We ran r2SCAN+rVV10 on SiH3(NMe2) adsorbed on bare β-Ga2O3(010) (coverage 0.73 per nm², intact) (remark: the surface is metastable, as it has a lower form; at best metastable, as a reacted form is lower in r2SCAN+rVV10) and found that its deformation energy of the surface is 1.34 eV, its deformation energy of the adsorbate is 2.64 eV, its interaction energy of the deformed adsorbate and surface is -6.56 eV and its nonlocal dispersion term of the adsorption energy is -0.46 eV.

We ran r2SCAN+rVV10 on Cr(CO)6 adsorbed on TiN(111), with a full layer of NH in the places of the next N (coverage 1.08 per nm², intact) (remark: an idealized termination) and found that its deformation energy of the surface is 0.00 eV, its deformation energy of the adsorbate is 0.01 eV, its interaction energy of the deformed adsorbate and surface is -0.42 eV and its nonlocal dispersion term of the adsorption energy is -0.35 eV.